Computed values

[PBEsol] Sn5GeSi3C3 (Cm) (remark: without LO-TO splitting): top optical phonon = 575 cm⁻¹
[r²SCAN] PbSe2 (I4/mcm), uniaxial strain ∥ [100]: -1.5%: energy relative to the unstrained cell = 0.463 meV/atom, uniaxial stress, positive in tension = -0.368 GPa
[r²SCAN] Rb2TeO2F4 (C2/m): static permittivity = 6.3
[r²SCAN] VNb2 (P-3m1): density = 7.945 g/cm³, mean distance to the nearest neighbour = 2.766 Å, lattice constant a = 4.527 Å, lattice constant c = 2.788 Å, mean distance from the Nb site to its 8 nearest neighbours = 2.775 Å
[r2SCAN+D3(BJ)-ATM] SiGe3N4O2 (P1): energy of formation = -0.94 eV per atom
[HSE06] Sc2Al3Ge (R-3m): energy of formation = -0.54 eV per atom
[SG4] Cu2HfAs2 (P-3m1): volume = 16.5 Å³ per atom
[PBEsol] CaMgGa3 (I-4m2): volume = 20.3 Å³ per atom